First-principles data

TPSS predicts that hafnium disulphide [Pca21, orthorhombic] has an atomic volume of 19.7 A^3/atom.
SevenNet-l3i5 (machine-learned potential) gives V3GeSi5 [I4mm, tetragonal] a shear modulus (VRH average) of 64.77 GPa, a VRH-averaged elastic modulus E of 174.2 GPa, an elastic constant C11 of 210.3 GPa, an elastic constant C12 of 175.4 GPa, an elastic constant C13 of 146.5 GPa and an elastic constant C33 of 348.5 GPa.